First-principles data

* Y₃Pt₂AuIn₃ [P6̄2m, #189]: DFT-HSE06 minimum optical phonon frequency ω_min at the Γ point (imaginary modes negative) 75.51 cm^-1